[r²SCAN+rVV10] rhombohedral CrCl3 (space group R-3), neutral Cr vacancy, 32-atom cell: net spin moment of the cell = 0.018 μB, largest spin moment on one atom = 2.681 μB